First-principles data

Task: estimate the RPBE-D3//r²SCAN+rVV10 result for Ta(NMe2)5 adsorbed on bare monoclinic HfO2(001) (adsorbed without dissociation, 0.95/nm²) (remark: not checked against measurements; partly dissociated, with a bond stretched by over 18%; the clean slab may have lower forms; at best metastable, as a reacted form is lower in r2SCAN+rVV10).
Answer: adsorption energy (negative if bound) -2.03 eV

Q: What does rev-vdW-DF2//r²SCAN+rVV10 give for clean NiO(100) with adsorbed NH2 (adsorbed without dissociation, 0.73/nm²) (remark: not checked against measurements; no Hubbard U)?
A: The adsorption energy (negative if bound) is -1.84 eV.

Q: What does rev-vdW-DF2 give for AlI3 adsorbed on the Al/Sc-terminated (111) surface of Al3Sc precovered with Al at 16.4 nm⁻² (A = 1.16 nm²) (remark: this method missed its lab check on clean surfaces; the surface itself rearranges; the layer rearranges into a lower form than its reference; an adsorbed state may be short-lived)?
A: The adsorption energy (negative if bound) is -2.36 eV and the change in adsorption energy from the clean surface (positive if weaker) is 0.17 eV.

Task: estimate the RPBE//rev-vdW-DF2 result for CO adsorbate on RuSi(110) in the CsCl structure, terminated by both Ru and Si, carrying 14.4 preadsorbed Si per nm² (A = 0.97 nm²) (remark: the same calculation in rev-vdW-DF2 missed its lab check on clean surfaces; an adsorbed state may be short-lived).
Answer: adsorption energy (negative if bound) -0.06 eV and change in adsorption energy from the clean surface (positive if weaker) 1.34 eV